## Σ5 (210)[001] symmetric tilt grain boundary in fcc Cu, loaded normal to the GB at 0 K, lateral dimensions fixed, 30-site bicrystal, minimum width 3.6 Å, GB spacing 12 Å, 520 eV cutoff, strain relative to the clean bicrystal length, tension positive
r2SCAN results
remark: not fully relaxed
normal stress at 18.75% strain: 12.2 GPa
normal stress at 19.5% strain: 12.2 GPa
normal stress at 21% strain: 13.0 GPa